compound & symmetry & system & theory & remark & result \\
\hline
CoPtNi2 & C2/m, #12 & - & DFT-PBE & - & density of states N(E) averaged over approximately EF ± 0.2 eV 1.268 states/eV per atom; average Fermi velocity 2.565 10⁵ m/s; spin polarization P close to the Fermi level -72.36 %; highest spin magnetic moment among all atomic sites 1.788 μ_B \\
Cu2NiSn & F-43m, #216 & - & DFT (r2SCAN) & - & density of states N(E) averaged over approximately EF ± 0.2 eV 0.372 states/eV per atom; average Fermi velocity 8.795 10⁵ m/s \\
Cu2CdZn2O5 & R3m, #160 & - & DFT-PBE & - & density of states N(E) averaged over approximately EF ± 0.2 eV 0.611 states/eV per atom \\
CdGeCO & P3m1, #156 & same cell size and shape as SnGeCO & r2SCAN+rVV10 & - & density of states N(E) averaged over approximately EF ± 0.2 eV 0.493 states/eV per atom; average Fermi velocity 3.921 10⁵ m/s \\
Hg3CdS2Te2 & P4/mmm, #123 & under an applied pressure of 6 GPa & rSCAN & - & density of states N(E) averaged over approximately EF ± 0.2 eV 0.400 states/eV per atom \\
Mg2Cu3O5 & I-4m2, #119 & under an applied pressure of 12 GPa & DFT-PBE & - & density of states N(E) averaged over approximately EF ± 0.2 eV 0.408 states/eV per atom; spin polarization P close to the Fermi level 7.02 %; highest spin magnetic moment among all atomic sites 0.550 μ_B \\
YAl2Ge2 & P-3m1 & - & DFT-PBE & - & density of states N(E) averaged over approximately EF ± 0.2 eV 0.311 states/eV per atom \\
TiHfCN & P4/mmm, #123 & -2.4% biaxial (100) strain at constant perpendicular cell length & DFT-PBE & - & density of states N(E) averaged over approximately EF ± 0.2 eV 0.294 states/eV per atom; average Fermi velocity 6.706 10⁵ m/s; elastic strain energy 27.96 meV per atom; average in-plane normal stress (+ tensile, − compressive) -17.35 GPa \\
MnTaC2 & Amm2, #38 & - & DFT (r2SCAN) & - & density of states N(E) averaged over approximately EF ± 0.2 eV 0.639 states/eV per atom; average Fermi velocity 3.350 10⁵ m/s; spin polarization P close to the Fermi level -11.59 %; highest spin magnetic moment among all atomic sites 2.346 μ_B \\
Co3NiCu3Zn & P-6m2, #187 & under an applied pressure of 8 GPa & DFT-PBEsol & - & density of states N(E) averaged over approximately EF ± 0.2 eV 0.800 states/eV per atom; spin polarization P close to the Fermi level -51.78 %; highest spin magnetic moment among all atomic sites 1.492 μ_B \\
Cr2HfCN2 & I4/mmm, #139 & - & SCAN & not the ground state & density of states N(E) averaged over approximately EF ± 0.2 eV 0.141 states/eV per atom; spin polarization P close to the Fermi level 24.32 %; highest spin magnetic moment among all atomic sites 2.715 μ_B \\
TaMoNbWN4 & Pmm2, #25 & [100], [010] shear strain component = +3% & DFT (r2SCAN) & - & density of states N(E) averaged over approximately EF ± 0.2 eV 0.382 states/eV per atom; elastic strain energy 5.112 meV per atom; shear component of the stress tensor 5.222 GPa \\
Ni7Au & P4/mmm, #123 & -4.5% biaxial (001) strain at constant perpendicular cell length & DFT-PBE & - & density of states N(E) averaged over approximately EF ± 0.2 eV 1.640 states/eV per atom; spin polarization P close to the Fermi level -77.49 %; highest spin magnetic moment among all atomic sites 0.622 μ_B; elastic strain energy 68.17 meV per atom; average in-plane normal stress (+ tensile, − compressive) -23.09 GPa \\
La3Al & Pm-3m, #221 & same cell size and shape as La3In & DFT-PBE & - & density of states N(E) averaged over approximately EF ± 0.2 eV 1.454 states/eV per atom; average Fermi velocity 2.894 10⁵ m/s \\
HgGeF6 & P4/mmm, #123 & - & DFT (LDA) & - & density of states N(E) averaged over approximately EF ± 0.2 eV 0.100 states/eV per atom \\
AuCu3-type YSn3 & Pm-3m, #221 & - & DFT (r2SCAN) & doubtful & density of states N(E) averaged over approximately EF ± 0.2 eV 0.452 states/eV per atom; average Fermi velocity 7.279 10⁵ m/s \\
VAuZn2 & P4/mmm, #123 & same cell size and shape as MnAuZn2 & DFT-PBE & - & density of states N(E) averaged over approximately EF ± 0.2 eV 0.554 states/eV per atom; average Fermi velocity 4.139 10⁵ m/s \\
PdNi3Si4 & Pm, #6 & +1.2% uniaxial strain parallel to [001] & WC & - & density of states N(E) averaged over approximately EF ± 0.2 eV 0.271 states/eV per atom \\
LiMo3S6 & P-3m1, #164 & under an applied pressure of 1.5 GPa & DFT-PBE & - & density of states N(E) averaged over approximately EF ± 0.2 eV 0.550 states/eV per atom \\
Pt3PdGe2Si2 & Pm, #6 & - & DFT-PBEsol & - & density of states N(E) averaged over approximately EF ± 0.2 eV 0.267 states/eV per atom \\
Hg2Bi & P6/mmm, #191 & - & LAK & doubtful & density of states N(E) averaged over approximately EF ± 0.2 eV 0.490 states/eV per atom \\
Mg2GeCuO4 & R3m & - & AM05 & - & density of states N(E) averaged over approximately EF ± 0.2 eV 0.426 states/eV per atom \\
Pt2Pd4GeSi2 & Amm2, #38 & -0.8% uniaxial strain parallel to [001] & DFT (r2SCAN) & - & density of states N(E) averaged over approximately EF ± 0.2 eV 0.210 states/eV per atom \\
ReSTe & R3m, #160 & - & DFT (LDA) & - & density of states N(E) averaged over approximately EF ± 0.2 eV 0.802 states/eV per atom; average Fermi velocity 2.965 10⁵ m/s; shear modulus (VRH average) 25.13 GPa; modulus of elasticity (Hill average) 66.73 GPa; elastic modulus C11 146.6 GPa; elastic modulus C12 34.47 GPa \\
Zr2NTe & Pmm2, #25 & - & LAK & - & density of states N(E) averaged over approximately EF ± 0.2 eV 0.526 states/eV per atom \\
Bi7As3 & Cm, #8 & (010) plane strained biaxially by -2% & DFT (LDA) & doubtful & density of states N(E) averaged over approximately EF ± 0.2 eV 0.151 states/eV per atom \\
MoFeGa & I4mm, #107 & - & RPBE & doubtful & density of states N(E) averaged over approximately EF ± 0.2 eV 0.811 states/eV per atom; average Fermi velocity 2.739 10⁵ m/s \\
NbSTe & R3m, #160 & same cell size and shape as ReSTe & r2SCAN+D3(BJ) & - & density of states N(E) averaged over approximately EF ± 0.2 eV 1.608 states/eV per atom; average Fermi velocity 1.458 10⁵ m/s \\
Sn5GeC4 & Imm2, #44 & - & DFT (LDA) & doubtful & density of states N(E) averaged over approximately EF ± 0.2 eV 0.084 states/eV per atom \\
Pd2Au & Immm, #71 & [100], [010] shear strain component = +6.75% & DFT-PBE & - & density of states N(E) averaged over approximately EF ± 0.2 eV 1.360 states/eV per atom; elastic strain energy 15.90 meV per atom; shear component of the stress tensor 4.666 GPa \\
ZrHf3Si4 & Pmm2, #25 & - & DFT-PBE & doubtful & density of states N(E) averaged over approximately EF ± 0.2 eV 0.461 states/eV per atom \\
Al3NPSb & Cm, #8 & +1.5% uniaxial strain parallel to [100] & DFT (r2SCAN) & - & density of states N(E) averaged over approximately EF ± 0.2 eV 0.143 states/eV per atom; elastic strain energy 2.102 meV per atom; uniaxial stress (+ tensile, − compressive) 2.324 GPa \\